First-principles data

RhCo intermetallic in No. 166, (10-10) surface, slab thickness = 4.6 Å | PET-OMat-S (machine-learned potential) | surface energy 2.21 J/m2